Crystal  System  Theory  Volume [Å³/atom]
WC-type hafnium monosulfide  +2.4% biaxial strain parallel to (11-20)  DFT (PBEsol)  17